DFT results

At the r2SCAN level, the (100) surface plane of diamond-cubic germanium (space group Fd-3m, cubic) (terminated by Ge over Ge) shows a specific surface energy of 1.10 J m-2. In experiments on Ge (Fd-3m), the surface energy is 1.06 J/m² ({111} implied).

At the r2SCAN+rVV10 level, the (310) surface plane of ordered SrTe0.2Se0.8 (space group I4/m, tetragonal) (terminated by Sr over Sr3TeSe4) shows a specific surface energy of 0.49 J m-2.